First-principles data

formula; space group; system; functional; remark; total energy with respect to the P3m1 configuration with 0% unlike-atom pairs [meV/atom]
W3TaS2Se4Te2; P3m1; P3m1 order with 8% unlike pairs; MACE-MPA-0 (machine-learned potential); doubtful: it includes the strain energy of another functional's geometry; -0.561
Rb2SnPbAsBi; Cm; -; DFT-PBEsol; -; 2.733
Mo2WS2Se2Te2; P3m1; ordered, space group P3m1, 4% unlike pairs; GAM; doubtful: it includes the strain energy of another functional's geometry; -0.169